Calculated properties

Within HSE06 on r2SCAN geometries, an In atom (bonded to 4 O; to 5 O without the defect; 2.06 Å from the defect) at an O vacancy (charge 0; the missing O was bonded to 1 In, 1 Ga and 1 Zn; nearest metals Ga at 1.5 Å, Zn at 1.7 Å, In at 2.1 Å, Ga at 2.8 Å and Ga at 3.3 Å) in low-density a-InGaZnO₄ model with ρ = 5.53 g·cm⁻³ (remark: such values missed their lab check, which had only other elements; a learned potential made the glass) is found to have a C_Q(¹¹⁵In) of 174 MHz.